Simulation summary

CuSi5P2 (space group P-4m2); DFT (r2SCAN); net magnetic moment μ: 0.00 μB/atom